Simulation summary

crystal; symmetry; case; method; remark; result
CoSb2-type iridium dinitride; -; under uniaxial strain of +1.5% in the [100] direction; r²SCAN; -; "strain energy Es 4.576 meV per atom; tension-positive uniaxial stress 10.52 GPa"
rhodium aluminide (RhAl); P4/mmm, #123; -; HSE06; -; electronic DOS in a window of about ±0.4 eV centered on the Fermi energy 0.214 states/eV per atom
YMoSn; P4/nmm; -; PBEsol; -; formation enthalpy -0.30 eV per atom
BaCaSr2Te4; P2/m, #10; -; rev-vdW-DF2; without LO-TO splitting; highest optical phonon frequency at Γ 171 1/cm
CdHgS2Te4Zn4; C222, #21; -; PBEsol; -; bulk modulus K 54 GPa
O3RaTi; Pm-3m, #221; -; OFR2; doubtful; me* 0.64 m_0
Ca2ZnNi2; Immm; -; SevenNet-l3i5 (machine-learned potential); without LO-TO splitting; highest optical phonon frequency at Γ 215 1/cm
Co3Fe2Sn; P-3m1, #164; with the lattice vectors of Fe2Co3Ge; HSE06; -; "electronic DOS in a window of about ±0.2 eV centered on the Fermi energy 0.108 states/eV per atom; spin polarisation of the electronic states near the Fermi level 99.92 %; largest local magnetic moment (spin contribution) 3.323 Bohr magnetons"
Ba2CdO6Zn3; C2, #5; -; r²SCAN; -; low-frequency dielectric constant 28.0
CuLa2Pd; Amm2, #38; -; PET-OMAD-S (machine-learned potential); doubtful: it relaxed to a cell whose proportions differ from the given one's by over 8%; mean atomic volume 24.0 Å³/atom
hexagonal FeInO3; -; under 12 GPa; PBEsol+DMFT; not the ground state; "largest long-lived d-shell local moment in the paramagnetic state 4.643 Bohr magnetons; highest instantaneous on-site magnetic moment of the d electrons 4.676 Bohr magnetons"
InAlSb2; P-4m2; +1.6% biaxial strain in the (001) plane; HSE06; without LO-TO splitting; highest optical phonon frequency at Γ 317 1/cm
Mn3Nb2Ta; P4/mmm, #123; -; MS-PBEl; -; mean atomic volume 14.1 Å³/atom
PtRuW; P4/nmm, #129; -; PET-OMat-S (machine-learned potential); -; bulk modulus K 256 GPa
YZrNb2Ge2; P4mm; -; HSEsol; -; theoretical bandgap 0.00 eV
BiBr5IInK2; P1, #1; -; HSE06; -; formation enthalpy -1.25 eV per atom
Al6Co4MoW; I4/mmm, #139; with the lattice vectors of Ti6MoWCo4; PBEsol+SOC; -; magnetic moment per atom 0.17 μ_B/atom
Cl6GeTlY; P312, #149; -; LDA; -; me* 1.16 m_0
Cu2HgSe2SiTe2; Fmm2, #42; -; HSE06; -; theoretical bandgap 0.74 eV
disilver selenide (Ag2Se); Cmcm, #63; -; HSE06; doubtful: it includes the strain energy of another functional's geometry; total-energy difference E − E_P212121 53.11 meV per atom
PtTi2; I4/mmm, #139; -; PBEsol+DMFT; -; "largest long-lived d-shell local moment in the paramagnetic state 0.064 Bohr magnetons; highest instantaneous on-site magnetic moment of the d electrons 1.631 Bohr magnetons; ratio of the quasiparticle effective mass to the band mass 1.134"
Sr2SCl2; R-3m; -; r2SCAN+D3(BJ); without LO-TO splitting; highest optical phonon frequency at Γ 242 1/cm
AlCaGa3O7; P1, #1; under uniaxial strain of -1% in the [010] direction; HSE06; -; mean atomic volume 13.3 Å³/atom
MgLaSn; I4/mmm; -; SCAN; doubtful: it includes the strain energy of another functional's geometry; formation enthalpy -0.71 eV per atom